{"compound": "loss of one H atom from adsorbed CH2NCH2 to the Ni/Si-terminated NiSi(111) surface, leaving CH2NCH* and H*", "method": "RPBE//rev-vdW-DF2", "remark": "not checked against measurements", "energy of reaction with all species adsorbed separately [eV]": 0.25}
{"compound": "the reaction BH2N(C(CH3)(NCH3))(CH3)* → Me-amd* + BH2* on Ni(111)", "system": "Me-amd: N,N'-dimethylacetamidinate", "method": "r2SCAN+rVV10//rev-vdW-DF2", "remark": "not checked against measurements", "energy of reaction with all species adsorbed separately [eV]": 0.62}
{"compound": "a-Al2O3 slab with 7.2 surface OH per nm²", "system": "reaction O-H* + Si(nPr)Cl3 → O-Si(nPr)Cl2* + HCl (Si(nPr)Cl3 = trichloro(propyl)silane), 1.11 nm² cell", "method": "r2SCAN+rVV10", "remark": "not checked against measurements; one patch of a glass that a learned potential made; other bonds change too; the slab has a lower form", "reaction energy before product desorption, relative to the separated reactants [eV]": -1.51, "reaction energy between isolated reactants and isolated products [eV]": -1.03, "energy cost of desorbing the volatile by-product [eV]": 0.49}
{"compound": "the reaction Ru(chd)(CO)3* + O* → Ru(cyclo[CH2CHCHCHCHCH])(CO)3* + OH* on Ru(10-15)", "system": "chd: 1,3-cyclohexadiene", "method": "r2SCAN+rVV10//rev-vdW-DF2", "remark": "this method puts whole depositions too far uphill", "energy of reaction with all species adsorbed separately [eV]": -0.84}
{"compound": "a-BN with sp² hybridization", "system": "reaction B-N + H2 → B-H + H-N of one molecule with one B-N bond, at one 1.46 Å bond picked as typical, with the attacked B bonded to 3 N, and the leaving N to 3 B at angles of 119° and 129° to the bond", "method": "rev-vdW-DF2 on r2SCAN+rVV10 geometries", "remark": "the same calculation in r2SCAN+rVV10 missed its lab check on reaction energies; the glass is a bond-switching model; the attacked bond doesn't fully break", "E(product) − E(empty glass) − E(free molecule) [eV]": 0.74}
{"compound": "H-covered Si(001)-2×1", "system": "reaction H* + H* → H2(g) (recombinative desorption) at facing atoms of two dimer rows (Si-H and Ge-H), 2.36 nm² cell", "method": "RPBE//r2SCAN+rVV10", "remark": "not checked against measurements", "reaction energy to the separated products [eV]": 1.81}
{"compound": "the reaction BH2OC(CF3)(CHC(CF3)(O))* → BHOC(CF3)(CHC(CF3)(O))* + H* on Ir(211)", "method": "optB88-vdW//rev-vdW-DF2", "remark": "not checked against measurements; a bond is so stretched that an adsorbate may be little more than its pieces", "energy of reaction with all species adsorbed separately [eV]": -0.71}
{"compound": "a-Ta2O5 slab with 4.7 surface OH per nm²", "system": "reaction MoCl5 → MoCl4* + Cl* at a full inhibitor layer of acetylacetone (enol) (bound by Hacac + OH* → C5H7O2* + H2O; 3.1 per nm²), 1.27 nm² cell", "method": "rev-vdW-DF2//r2SCAN+rVV10", "remark": "not checked against measurements; a product has no bond to the surface, and might desorb; a surface atom is drawn up, over an unknown barrier; one patch of a glass that a learned potential made; other bonds change too; the slab has a lower form", "reaction energy before product desorption, relative to the separated reactants [eV]": -2.23}
{"compound": "reaction MoCp(CO)* → Mo(CO)* + (Cp)* on Mo(110)", "method": "r2SCAN+rVV10//rev-vdW-DF2", "remark": "this method puts whole depositions too far uphill; close to its periodic image, so may depend on the cell's size", "energy of reaction with all species adsorbed separately [eV]": 0.40}
{"compound": "reaction SiH4* + Cl* → SiH3* + HCl* on Rh(111) precovered with 4.0 Cl per nm²", "system": "1.01 nm² cell", "method": "rev-vdW-DF2", "remark": "not checked against measurements; an adsorbed state may be short-lived; it may split as it lands", "energy of reaction with all species adsorbed separately [eV]": -0.78}
{"compound": "H transfer from adsorbed CH2 to the Si/Ti-terminated C54-TiSi2(131) surface (unit cell with a < b < c) to give CH* and H*", "method": "optB88-vdW//rev-vdW-DF2", "remark": "not checked against measurements", "energy of reaction with all species adsorbed separately [eV]": 0.10}
{"compound": "unpassivated, adsorbate-free Si(001) surface, 2×1", "system": "reaction BH3(g) → BH2* + H* (dissociative adsorption) at neighbouring atoms of two dimers in one row (bare Si and bare Si), 2.36 nm² cell", "method": "r2SCAN+rVV10", "remark": "not checked against measurements; the path was followed in a higher electronic state", "reaction energy relative to the separated reactants [eV]": -2.06}
{"compound": "formation of NH* and OH* from NH2* and O* on Ni-terminated δ-Ni2Si(100), axes chosen so that b < a < c", "method": "RPBE//rev-vdW-DF2", "remark": "not checked against measurements", "energy of reaction with all species adsorbed separately [eV]": 0.52}
{"compound": "conversion of adsorbed Si2H6 and adsorbed chlorine into adsorbed SiH3SiH2 and adsorbed HCl on Cu(111)", "method": "RPBE//rev-vdW-DF2", "remark": "not checked against measurements; an adsorbate has partly split", "energy of reaction with all species adsorbed separately [eV]": 0.69}
{"compound": "reaction of adsorbed NH with adsorbed O to give adsorbed OH and adsorbed N on the Si-terminated (111) surface of NiSi2", "method": "r2SCAN+rVV10//rev-vdW-DF2", "remark": "not checked against measurements", "energy of reaction with all species adsorbed separately [eV]": -0.10}
{"compound": "reaction MoO* → Mo* + O* on Mo/N-terminated β-Mo2N(001)", "method": "RPBE//rev-vdW-DF2", "remark": "this method puts whole depositions too far uphill", "energy of reaction with all species adsorbed separately [eV]": 0.93}
{"compound": "SiH2OH(ads) → SiH2(ads) + OH(ads) on Si-terminated t-MoSi2(112)", "method": "r2SCAN+rVV10//rev-vdW-DF2", "remark": "not checked against measurements", "energy of reaction with all species adsorbed separately [eV]": -0.38}
{"compound": "amorphous SiO2 with an areal OH density of 4.1 groups/nm²", "system": "reaction O-H* + O-ZnMe* → (O)2Zn* + CH4 (later ligand exchange; following O-H* + ZnMe2 → O-ZnMe* + CH4; the grafted Zn is bonded to one O of the surface), 1.45 nm² cell", "method": "ωB97M-V//r2SCAN+rVV10 with a CCSD(T) cluster correction", "remark": "not checked against measurements; may be largely strain; one patch of a glass that a learned potential made", "reaction energy to the separated products [eV]": 0.07, "reaction energy, final state = products on the surface before desorption [eV]": -0.12, "energy needed to release the adsorbed product into the gas phase [eV]": 0.19}
{"compound": "Si28B24N54C8H10 model of amorphous SiBCN with 8 at.% hydrogen", "system": "reaction Si-N + HF → Si-F + H-N of one molecule with one Si-N bond, at one 1.8 Å bond picked for a low transition state, with the attacked Si bonded to 3 N and 1 C, and the leaving N to 3 Si at angles of 100° and 107° to the bond", "method": "rev-vdW-DF2 on r2SCAN+rVV10 geometries", "remark": "the same calculation in r2SCAN+rVV10 missed its lab check on reaction energies; the glass is a bond-switching model; this glass's gap and easiest reactions may be those of defects; the attacked bond doesn't fully break", "E(product) − E(empty glass) − E(free molecule) [eV]": -0.85}
{"compound": "a-InGaZnO4 slab with 6.9 surface OH per nm²", "system": "reaction [C6H6N]* + MoO2Cl2 → Cl* + [C6H6N]MoO2Cl at a full inhibitor layer of aniline (bound by aniline + OH* → C6H6N* + H2O; 4.3 per nm²), 1.16 nm² cell", "method": "HSE06-D3(BJ)//r2SCAN+rVV10", "remark": "not checked against measurements; one patch of a glass that a learned potential made; the slab has a lower form", "reaction energy before product desorption, relative to the separated reactants [eV]": -1.06, "reaction energy between isolated reactants and isolated products [eV]": -0.10}
{"compound": "clean TiN (100) facet", "system": "reaction HfCp2Cl2 → C10H9Cl2Hf* + H* (by C-H scission, with the H going to the surface's N; HfCp2Cl2 = dichlorobis(cyclopentadienyl)hafnium), 1.16 nm² cell", "method": "rev-vdW-DF2//r2SCAN+rVV10", "remark": "not checked against measurements", "reaction energy before product desorption, relative to the separated reactants [eV]": -0.47}
{"compound": "H–N bond cleavage in adsorbed NH, leaving H* and N*, on CoSi(100) with mixed Co/Si termination", "method": "optB88-vdW//rev-vdW-DF2", "remark": "not checked against measurements", "energy of reaction with all species adsorbed separately [eV]": 0.68}
{"compound": "the reaction SiN(CH3)2* → N(CH3)2* + Si* on Si-terminated CoSi2(111)", "method": "RPBE//rev-vdW-DF2", "remark": "not checked against measurements", "energy of reaction with all species adsorbed separately [eV]": 0.44}
{"compound": "the reaction COH* → CO* + H* on Si-terminated TaSi2(10-12)", "method": "rev-vdW-DF2", "remark": "not checked against measurements", "energy of reaction with all species adsorbed separately [eV]": -0.76}
{"compound": "amorphous HfO2 with 6.7 OH per nm²", "system": "reaction O-H* + Ru(EtCp)2 → O-Ru(EtCp)* + EtCpH (Ru(EtCp)2 = bis(ethylcyclopentadienyl)ruthenium) at a full inhibitor layer of bis(dimethylamino)dimethylsilane (bound by SiMe2(NMe2)2 + H* → SiC4H12N* + C2H7N; 1.7 per nm²), 1.19 nm² cell", "method": "r2SCAN+rVV10", "remark": "not checked against measurements; a surface atom is drawn up, over an unknown barrier; one patch of a glass that a learned potential made", "reaction energy before product desorption, relative to the separated reactants [eV]": 2.45}
{"compound": "hydroxylated monoclinic ZrO2(-111), with 4.5 bridging OH per nm², carrying the product of MoCl5 → MoCl4* + Cl*", "system": "reaction MoCl4* + H2 → MoHCl3* + HCl, 1.33 nm² cell", "method": "rev-vdW-DF2//r2SCAN+rVV10", "remark": "not checked against measurements; the precursor's own reaction is doubtful; the reference surface relaxed to a lower form", "reaction energy before product desorption, relative to the separated reactants [eV]": 1.27, "reaction energy between isolated reactants and isolated products [eV]": 1.55, "energy cost of desorbing the volatile by-product [eV]": 0.27}